Within r²SCAN+rVV10, vanadium (V, which isn't a vacancy) on Ge's site in cristobalite-like GeSe2 (I-42d) is found to have a Bader charge on V for defect charge state q = +1 of 1.45 e, a Bader charge on V for defect charge state q = 0 of 1.41 e, a Bader charge on V for defect charge state q = -1 of 1.36 e and a Bader charge on V for defect charge state q = -3 of 1.35 e. A Ge atom occupying an Al lattice site (GeAl) in zinc-blende AlP (+1 charge state, 1 × 10²⁰ defects per cm³, excluding phonon scattering by free carriers) was studied in r²SCAN + T-matrix and Boltzmann transport (remark: this method missed its lab check on dopants that give free carriers; the defect's scattering is probably a little low), where its mean defect-induced phonon scattering rate at 1 THz equals 0.11 ns⁻¹, its mean defect-induced phonon scattering rate at 1.5 THz equals 0.65 ns⁻¹, its mean defect-induced phonon scattering rate at 2 THz equals 2.6 ns⁻¹, its mean defect-induced phonon scattering rate at 3 THz equals 33 ns⁻¹, its mean defect-induced phonon scattering rate at 4 THz equals 62 ns⁻¹ and its mean defect-induced phonon scattering rate at 6 THz equals 31 ns⁻¹. Within ωB97M-V//r²SCAN+rVV10, tetrakis(tert-butoxo)hafnium adsorbed on a full inhibitor layer of acetic acid (bound by AcOH + OH* → C2H3O2* + H2O; 3.4 per nm²) on amorphous SiO2 with 4.1 OH per nm² (1.45 nm² cell) (remark: not checked against measurements; one patch of a glass that a learned potential made; the slab has a lower form) is found to have an adsorption energy of the intact molecule, negative when bound of -1.35 eV. A Ca atom occupying a Ga lattice site (CaGa) in GaAs was studied in HSE (remark: a lower state may be missing; spin-orbit coupling matters here, and is left out; may be too deep; not checked against measurements), where its (0/1−) CTL above the VBM equals 0.25 eV and its (0/1−) CTL below the CBM equals 1.11 eV. rock-salt ScSb (No. 225) (r2SCAN lattice parameters and atomic positions) was studied in HSE (remark: without dispersion, so weakly bound layers or chains may lie too far apart), where its ρλ at constant λ equals 56.5 ×10⁻¹⁶ Ω m². the gas-phase ion-pair formation e⁻ + Ru(PF3)3 → Ru(PF3)2⁺ + PF3⁻ + e⁻ was studied in ωB97M-V//ωB97X-D3(BJ) (remark: not checked against measurements; a ground state's spin is unsure), where its 0 K thermochemical limit for the reaction equals 9.03 eV. Within r²SCAN + a Boltzmann size-effect model, CuS2 (No. 58) (single-crystalline, specularity parameter p = 0, average over crystal orientations) (remark: not checked against measurements; its bulk resistivity comes from a calculation that missed its lab check) is found to have a square-wire resistivity at 295 K and 5 nm linewidth of 47.8 micro-ohm cm, a square-wire resistivity at 295 K and 10 nm linewidth of 34.6 micro-ohm cm, a square-wire resistivity at 295 K and 20 nm linewidth of 28.2 micro-ohm cm and a square-wire resistivity at 295 K and 50 nm linewidth of 24.6 micro-ohm cm. An O atom (neighbours Zn at 1.90 Å (which has 4 O), Zn at 2.04 Å (4 O), In at 2.11 Å (6 O), In at 2.21 Å (6 O)) in amorphous In-Zn-O with In:Zn = 1:1 (sample 1, generated by quenching, no defect introduced) was studied in r²SCAN (remark: not checked against measurements; a learned potential made the glass), where its initial-state chemical shift of the O 1s binding energy from its mean in the defect-free film equals -0.11 eV. the third transition state in the aqueous cleavage of the Si-N bond of SiCl(OH)2-NHSiH3 (a cluster model of nitride with leftover Cl) by HF (3 further explicit waters, etchant at 1 mol/L, associative path; at this point: Si-N breaks) was studied in B3LYP-D4/C-PCM, where its internuclear distance of the scissile Si–N bond to the leaving group equals 2.417 Å and its absolute value of the imaginary frequency equals 179 1/cm. the gas-phase dissociative electron attachment e⁻ + Ru(EtCp)Me(CO) → Ru(EtCp)(CO)⁻ + CH3 was studied in PBE0-D3(BJ)//ωB97X-D3(BJ) (remark: not checked against measurements), where its 0 K thermochemical limit for the reaction equals 1.30 eV. the gas-phase reaction AlCl2(OEt) → AlCl2 + OEt was studied in a collision-limit estimate on CCSD(T)//PBE0-D3(BJ) (remark: not checked against measurements), where its log₁₀ of the upper-bound high-pressure-limit rate coefficient in s⁻¹ at 200 °C equals -33.7, its log₁₀ of the upper-bound high-pressure-limit rate coefficient in s⁻¹ at 300 °C equals -24.5 and its log₁₀ of the upper-bound high-pressure-limit rate coefficient in s⁻¹ at 400 °C equals -17.9. Within optB88-vdW//rev-vdW-DF2, the reaction Rh(cod)* → Rh(cyclo[CCH2CH2CHCHCH2CH2CH])* + H* on Rh(211) (cod: 1,5-cyclooctadiene) (remark: the same calculation in rev-vdW-DF2 missed its lab check) is found to have an intrinsic activation energy of the surface step, from the adsorbed reactant of 0.32 eV. Within r²SCAN+rVV10//rev-vdW-DF2, the reaction Al(EtCp)Cl* → AlCl* + (EtCp)* on Al/Ni-terminated NiAl(110) (remark: this method puts whole depositions too far uphill) is found to have a ΔE_r (each adsorbed species calculated separately) of 0.09 eV. Within r²SCAN, a substrate-free layer, 0.63 nm thick, parallel to the (100) plane of Mo (No. 229) (4 layers of atoms, upper face decorated with ordered chlorine adatoms (10.1 nm⁻²), J ∥ [001], T = 300 K) (remark: not checked against measurements; the adsorbed atoms are so close that they probably repel and overlap) is found to have a ballistic Landauer conductance per unit width at μ − E_F = -0.2 eV of 7.58 G₀/nm, a ballistic Landauer conductance per unit width at μ − E_F = -0.1 eV of 5.86 G₀/nm, a ballistic Landauer conductance per unit width at μ − E_F = +0.1 eV of 5.96 G₀/nm and a ballistic Landauer conductance per unit width at μ − E_F = +0.2 eV of 6.98 G₀/nm. Within transition-state theory on ωB97M-V//PBE0-D3(BJ), the gas-phase reaction Pt(MeCp)Me3 + SiH4 → Pt(MeCp)HMe2 + SiH3Me (remark: not checked against measurements; oxidative addition wasn't searched) is found to have a decadic logarithm of the rate per molecule (s⁻¹) at T = 200 °C with 100 Pa of the co-reactant of -17.4, a decadic logarithm of the rate per molecule (s⁻¹) at T = 300 °C with 100 Pa of the co-reactant of -14.0 and a decadic logarithm of the rate per molecule (s⁻¹) at T = 400 °C with 100 Pa of the co-reactant of -11.7. Within LC-ωPBE-D3(BJ)/SMD//B3LYP-D4, Ge-Si bond oxidation in an aqueous medium with H2O2 as the oxidizing agent (SiGe represented by a Ge(GeH3)2(OH)-SiH3 cluster) (extra explicit H2O: 3, etchant: 1 mol/L, reaction type: multistep oxidation) (remark: this method missed its lab check; ωB97M-V's barriers for Ge and SiGe are far above those from measured etch rates) is found to have a Gibbs free energy barrier at 25 °C (largest rise from the reactants or any preceding minimum) of 125.6 kJ/mol and a decadic logarithm of the Eyring–Polanyi rate per bond in s⁻¹ at 25 °C with etchant at 1 mol dm⁻³ of -9.2.